First-principles data

HfGaSn (space group No. 63), without spin polarization by r2SCAN meta-GGA -> heat of formation -0.27 eV/atom